When CoNi3V2Si6 [Fmm2] is calculated with PET-OMat-S (machine-learned potential), the bulk modulus K is 158 GPa.